Calculated properties

* bare Cu(100), ordered monolayer of the sulfonic acid C10H5F17O3S (R-SO3H → RSO3* + ½ H2, R = 1H,1H,2H,2H-perfluorodecyl), 3.16 molecules per nm², 1 per cell: r2SCAN+rVV10 on rev-vdW-DF2 geometries (remark: this kind of calculation missed its lab check; such changes were mostly too negative) work function shift relative to the uncoated surface -0.10 eV
* β-phase Si3N4 (0001) surface with areal densities of 6.0 NH2/nm² and 6.0 NH/nm², band of the wag of NH2 bonded to Hf and Si (the 4th highest in wavenumber of 4 such; one mode per cell) at the reacting site after the step N-H* + HfBr4 → N-HfBr3* + HBr, 1.5 nm² cell: PBEsol (remark: such values missed their lab check in r2SCAN+rVV10; the product may have lower forms; less sure, as it couples to atoms that were held) band position (harmonic approximation) 725 cm^-1
* the reaction SiHI3* → SiHI2* + I* on Si/Ti-terminated C54-TiSi2(131) (axes a < b < c): RPBE//rev-vdW-DF2 (remark: it probably has a faster way to split; further bonds break past the saddle) activation barrier relative to the adsorbed reactant 0.07 eV, saddle-point energy with respect to the gaseous reactant -1.20 eV
* Zr(NMe2)4 adsorbed on GaN(0001), with OH on three in four of the top Ga atoms and H2O on the rest, coverage 0.95 per nm², reacted: ZrC8H26N4 (with H2 from the surface, on O): r2SCAN+rVV10 (remark: not checked against measurements; the slab has an unscreened polarization field; the surface is metastable, as it has a lower form; other products may be lower) adsorption energy of the reacted state relative to the gas-phase molecule (negative if exothermic) -3.38 eV
* wurtzite AlN(0001) sandwiched between short-circuited Ru(0001) electrodes, 8 cation planes thick, hcp Ru strained to fit the film, abrupt single-domain model, with 2/3 N added for each outermost cation at its top interface, polarized toward the top interface: r2SCAN+rVV10 (remark: not checked against measurements) zero-field OOP polarization of the mid-film geometry (layered-hexagonal ref.) 134.8 μC/cm2, mid-film electric displacement 134.6 μC/cm2, ε_zz at the film center (relative to bulk at the same in-plane lattice) -0.1 %, mean out-of-plane polar cation–anion off-centring in the bulk material 0.59 Å
* Zr in place of one Mo atom 4.6 Å below the Si-terminated hexagonal MoSi2(10-11) surface: BEEF-vdW on rescaled rev-vdW-DF2 geometries (remark: the same calculation in rev-vdW-DF2 missed its lab check on pure metals) formation energy of substitutional Zr on the Mo site (referenced to the elemental solids) 0.26 eV
* an O vacancy near the interface of HfO2/SiO2 on Si(001) (model 2), 0.5 Å into the Si from interface 1, the upper (001) face of Si against SiO2, total charge 0, reaction: Si-Si + H2O → Si-OH + H-Si: HISS + transition-state theory with a kT/h prefactor (remark: one path at one site in one model; not checked against measurements) order of magnitude, log10(k/s⁻¹), of the forward rate with zero-point vibrational energy correction at 125 °C -5.4, order of magnitude, log10(k/s⁻¹), of the forward rate with zero-point vibrational energy correction at 400 °C 2.3, log10 of the backward rate constant in s⁻¹, including ZPE correction, at 125 °C -10.8, log10 of the backward rate constant in s⁻¹, including ZPE correction, at 400 °C -0.9
* gaseous CF2BrCF2Br, name: 1,2-dibromotetrafluoroethane: G0W0@ωB97X-D3(BJ)//ωB97X-D3(BJ) binding energy of occupied level 13, counted from the highest, with levels of like energy grouped 19.3 eV, binding energy of occupied level 14, counted from the highest, with levels of like energy grouped 19.8 eV
* the reaction Ru(acac)2(CO)2* → Ru(CH3C(O)CC(CH3)O)(acac)(CO)2* + H* on Al-terminated RuAl(100) precovered with 11.2 H per nm², 1.61 nm² cell, acac: acetylacetonate: r2SCAN+rVV10//rev-vdW-DF2 (remark: the same calculation in rev-vdW-DF2 missed its lab check on clean surfaces' barriers; the barrier may be far too high, as the path may not begin at the reactant's lowest pose) activation barrier relative to the adsorbed reactant 2.20 eV, coverage-induced shift of the transition-state energy from its clean-surface value, both relative to the gas phase -0.21 eV
* phosphosilicate glass with one P to eight Si (modelled as Si32P4O74), reaction Si-O + H2S → Si-SH + H-O of one molecule with one Si-O bond, at one 1.62 Å bond picked for a low transition state, with the attacked Si bonded to 4 O, and the leaving O to 2 Si at an angle of 132° to the bond: rev-vdW-DF2 on r2SCAN+rVV10 geometries (remark: barely checked against measurements; the glass is a bond-switching model; probably about 0.2 eV too low, to judge by coupled cluster on molecules) TS energy (relative to the isolated molecule and bare glass) 1.07 eV, reaction barrier measured from the molecule's most stable state beside the bond 1.20 eV
* zirconium silicate in I41/amd, tetragonal, substitutional vanadium impurity at the zirconium site: DD-RSH-CAM (remark: this method missed its lab check on levels) FWHM at 300 K of the luminescence from electron capture by a centre of charge 0 0.82 eV
* In-doped wurtzite CdSe (P6₃mc) with 6.25% of the Cd sites replaced by In (1.1×10²¹ cm⁻³), periodic array of neutral dopants, at the undoped r2SCAN+rVV10 lattice, no spin-orbit coupling: HSE06 on r2SCAN geometries (remark: not checked against measurements) ΔE of the lowest split CBM level (doped minus undoped) -0.341 eV, spectral weight of the lowest level of the split conduction band edge 89 %, E(2nd-lowest split CBM level, doped) − E_CBM(undoped) 0.837 eV, spectral weight of the second-lowest level formed by splitting of the conduction band edge E_c 10 %